Computed values

Ca2AgBiSe4 (space group P2/m)
functional: DFT-HSE06
theoretical minimum direct energy gap: 1.580 eV

InB2N2P (space group P3m1)
functional: LAK
theoretical Eg: 0.00 eV